InGaZnO4 (amorphous, low density, 5.24 g/cm³), Zn atom (bonded to 3 O and 1 H; to 4 O without the defect; 1.89 Å from the defect) at an O vacancy holding two H (charge 0; as two H on metals; the missing O was bonded to 2 Ga and 2 Zn; nearest metals Ga at 1.8 Å, Zn at 2.1 Å, Ga at 2.7 Å, Zn at 2.7 Å and Zn at 3.6 Å)
functional: r2SCAN meta-GGA
remark: such values missed their lab check; a learned potential made the glass; includes a lasting rearrangement of the glass; the sign means little, as η is near 1
quadrupole coupling C_Q of ⁶⁷Zn: -27.4 MHz
field-gradient asymmetry η: 0.99

amorphous In-Zn oxide (In:Zn = 1:3), Zn atom (bonded to 4 O at 1.93 to 2.06 Å), defect-free, quenched sample 2
functional: LAK on r²SCAN geometries
remark: such values missed their lab check; a learned potential made the glass
quadrupole coupling C_Q of ⁶⁷Zn: 12.9 MHz